First-principles data

| Crystal | Case | Theory | Remark | Result |
|---|---|---|---|---|
| Ta(CO)* dissociation to Ta* + CO* over Si-terminated TaSi₂(101̄2) | - | optB88-vdW//rev-vdW-DF2 | this method puts whole depositions too far uphill; the surface itself rearranges | reaction energy at infinite separation of the adsorbed species 0.97 eV |
| bond scission of adsorbed Al(CH₃)₃Cl that gives Al(CH₃)₃* and Cl* on rhodium (111) | - | RPBE//rev-vdW-DF2 | this method puts whole depositions too far uphill; a pose with a barely broken bond is lower | reaction energy at infinite separation of the adsorbed species -0.80 eV |
| clean (111) facet of Cu | reaction Ru(tmm)(CO)3 → Ru(tmm)(CO)2* + CO* (Ru(tmm)(CO)3 = tricarbonyl(trimethylenemethane)ruthenium) at a full inhibitor layer of 1-octanethiol (bound by OctSH → C8H17S* + ½ H2; 6.1 per nm²), less one molecule per cell,, slab cell with a surface area of 1.48 nm² | r2SCAN+rVV10 | not checked against measurements; the inhibitors move aside, over an unknown barrier | reaction energy with the products still adsorbed, referenced to the separated reactants 2.13 eV |
| model native oxide of Cu: Cu₂O(100), bridging OH coverage 5.6 per nm² | reaction MoCl5 → MoCl4* + Cl*, slab cell with a surface area of 1.43 nm² | r2SCAN+rVV10 | not checked against measurements; the product is barely a minimum | reaction energy with the products still adsorbed, referenced to the separated reactants -2.25 eV |